Simulation summary

* Rh3U3Sb4 in I-43d, no. 220: r²SCAN mean Bader effective charge QB of U 1.55 e, mean Bader effective charge QB of Rh -1.05 e, mean Bader effective charge QB of Sb -0.38 e